Crystal, Symmetry, System, Theory, Remark, Mean electron mass [electron masses], measured
PbCdSSe, P3m1, -, PBE, -, 0.24, -
AuNa5O2S, P4/mmm, -0.8% biaxial strain in the (001) plane, PBE, -, 0.47, -
ordered Si0.5Ge0.5, C2/c, at 1.5 GPa, r2SCAN, doubtful, 0.26, -
HfSnGeSi3N8, Pm, -, WC, -, 0.37, -
ordered Ga0.5Al0.5As0.5Sb0.5, P3m1, -, PBEsol, doubtful: the gap is so narrow that the bands may be inverted, 0.11, -
ordered GaP0.2As0.6Sb0.2, Cm, -, r2SCAN, -, 0.06, -
Al6PAs2Sb3, Pm, -, PBE, -, 0.18, -
2H-WS2, P63/mmc, +3% biaxial strain in the (0001) plane, GFN1-xTB (tight binding), -, 0.53, -
indium(I) iodide, -, "nanosheet, +1% uniaxial strain in its plane, at right angles to a shortest lattice vector", PBE, -, 0.24, -
AlLa3O6, P3m1, -, PBEsol, -, 0.65, -
Cs2MnTe2, Ibam, -, r2SCAN, -, 5.00, -
baddeleyite-type hafnium oxide, -, +1.5% biaxial strain in the (100) plane, PBE, -, 1.31, -
TiO2, P6222, -, PBE, -, 1.19, "TiO2 (anatase, I41/amd): electron mass = 1 m_e (approximate)"
PbSrTi2O6, P4/mmm, -, WC, doubtful, 0.61, -
RbCs2AsBr6, Fm-3m, +1% biaxial strain in the (001) plane, PBEsol, -, 0.46, -
ordered AlP0.875As0.125, Pmm2, +1% uniaxial strain along [010], PBE, doubtful, 0.34, -
ordered PbZr0.5Ti0.5O3, Cm, -, PBEsol, doubtful, 0.70, -
cubic lanthanum aluminate, -, -, PBEsol, -, 0.54, -
Cr2BiLaO6, R3, at 5 GPa, LDA+U, -, 0.43, -
manganese(II) iodide, C2/m, +2.4% uniaxial strain along [010], LDA, doubtful, 1.38, -
GeSiN2O, P21, "+2.4% biaxial strain in the (001) plane, other dimensions held", LDA, -, 0.42, -
Pb8SeTe7, C2/m, +1.6% uniaxial strain along [010], PBE, -, 0.14, -
Ce2TiO6, P-3m1, -, PBEsol, doubtful, 4.32, -
Pb2SbBr, P3m1, -, r2SCAN, -, 0.40, -